Simulation summary

* ordered Ga₀.₅Al₀.₅N (P3m1, no. 156): PBEsol on HSE06 bands+SOC in-plane (ab) hole mobility at 300 K 53.50 cm²/(V s), c-axis hole mobility at 300 K 21.69 cm²/(V s), average hole mobility in the strained plane at 300 K 37.59 cm²/(V s), mobility of holes along the normal to the strained plane at T = 300 K 53.50 cm²/(V s); vs observed: Ga0.5Al0.5N (alloy, wurtzite, P63mc): hole mobility 2.7 cm²/(V s) (film, 2.2e+17 carriers per cm³, p-type, Mg-doped, on AlN/sapphire template)
* TiSi₄C₅ (I-4, no. 82), under biaxial strain of +3.6% in the (001) plane, other dimensions fixed: DFT-PBEsol computed VBM–CBM gap 1.80 eV
* D022 InPd₃, biaxial ε∥ = -1%, (110) plane: DFT-HSE06 mean density of states in a window of roughly ±0.2 eV centred on EF 0.268 states/eV per atom, Fermi-surface average of vF 9.505 10⁵ m/s, strain energy per atom 1.919 meV atom⁻¹, direction-averaged in-plane stress σip (positive for tension) -1.897 GPa
* Ba2OBrI (C2/m): AM05 harmonic average of the effective mass of holes over crystal directions 6.411 mₑ
* MoTi₇ (P4/mmm, no. 123): DFT-HSE06 formation energy from the elements 0.12 eV per atom
* Zn₄Pd₃NiAs₄ (P-43m, no. 215): DFT-r2SCAN (remark: doubtful) enthalpy of mixing ΔH_mix from the F-43m end members NiZnAs and PdZnAs -8.243 meV atom⁻¹
* NbTi2Ru3 (P4/mmm), on the lattice of ZrTi2Ru3: DFT-r2SCAN lowest ω_opt(Γ) (< 0 if imaginary) 100.3 cm⁻¹
* Hg₃Cd₂STe₄ (Cm, no. 8), uniaxial [010] strain of -0.8%: PET-MAD-S 1.6+D3(BJ) (machine-learned potential) average volume per atom 32.6 Å^3/atom
* Bi4Se4I3Cl (Cm): rVV10 formation energy from the elements -0.63 eV per atom
* GaInTeS₅ (P1, no. 1): PET-OMAD-S (machine-learned potential) formation energy from the elements -0.31 eV per atom
* SiSTe (R-3m, no. 166), biaxial ε∥ = +1.5%, (0001) plane: rVV10 average volume per atom 23.7 Å^3/atom
* Nb2V3Al (R-3m), +1.2% biaxial strain in the (11-20) plane: DFT-r2SCAN mean density of states in a window of roughly ±0.2 eV centred on EF 0.996 states/eV per atom, strain energy per atom 3.358 meV atom⁻¹, direction-averaged in-plane stress σip (positive for tension) 2.874 GPa
* TiZrTaSe6 (P3m1), +1.5% biaxial strain in the (0001) plane, other dimensions held: SCAN mean density of states in a window of roughly ±0.2 eV centred on EF 0.382 states/eV per atom
* ordered Hf₀.₇₅Ti₀.₂₅C (Pmmm, no. 47): DFT-r2SCAN Debye temperature (elastic) 601.1 K
* Hg₃SSe₂ (Cc, no. 9): DFT-PBEsol average volume per atom 27.6 Å^3/atom
* SiO2 (C2): HSE06+BSE EB of the lowest-lying direct exciton 1.685 eV, 589 nm refractive index with excitonic contributions included 1.528; vs observed: SiO2 (amorphous, fused quartz): refractive index 1.46 (visible); SiO2 (α-quartz, P3121): exciton binding energy 0.6 eV (single crystal, approximate, absorption edge minus first exciton peak)